Calculated properties

Crystal	Space group	Functional	Remark	Formation energy [eV per atom]
Ta4AlC2As	P-6m2, no. 187	DFT-r2SCAN	-	-0.62
HgSiF6	R-3	DFT-PBEsol	-	-2.52
Ba2S3	P-1	DFT-PBEsol	-	-1.69
TaSi5C4Ge2	P3m1, no. 156	r²SCAN-L	-	0.21
ZnRu2B2	P4/mbm, no. 127	r²SCAN+SOC	-	-0.19
Pb3CdSn2S6	Amm2, no. 38	DFT-PBEsol	-	-0.51
V2CSb	P63/mmc, no. 194	LAK	doubtful: it includes the strain energy of another functional's geometry	-0.25
In2AlGaSSe3	Cm	rMS-RPBEl	doubtful: it includes the strain energy of another functional's geometry	-0.56
Ba2AuO2Br	R-3m, no. 166	MACE-MPA-0 (machine-learned potential)	-	-2.12
Fr2Na3I5	C2/m, no. 12	optB86b-vdW	doubtful: it includes the strain energy of another functional's geometry	-1.63
IrTeCl	P3m1	r²SCAN+D3(BJ)	-	-0.45
TiIrGe	P-6m2	PET-OMat-S (machine-learned potential)	-	-0.71
Zr2Co3Al	R-3m, no. 166	DFT-r2SCAN	-	-0.32
MgLaCu2P2	P-3m1, no. 164	DFT-HSE06	-	-0.82
Cs2WO2F4	C2/m	r²SCAN+D3(BJ)-ATM	-	-2.79
Li4AgI5	R3m, no. 160	DFT-r2SCAN	-	-1.29
CaPdAuGa	R3m, no. 160	DFT-HSE06	doubtful: it includes the strain energy of another functional's geometry	-0.70
Ba2Hg	I4/mmm	DFT-r2SCAN	-	-0.44
K6OTe2	Fm-3m	DFT-r2SCAN	-	-1.20
TaNbMoPd	F-43m	MACE-MPA-0 (machine-learned potential)	-	-0.12
Fe2Mn5CoAl4	I4mm, no. 107	MACE-MPA-0 (machine-learned potential)	-	-0.21
ordered Sc0.5In0.25Al0.25N	P4mm, no. 99	DFT-HSE06	-	-1.22
K3Ag3P2	R-3m	PBEsol+SOC	doubtful: it includes the strain energy of another functional's geometry	-0.32
L12 Ni3Co	Pm-3m, no. 221	DFT-HSE06	-	-0.04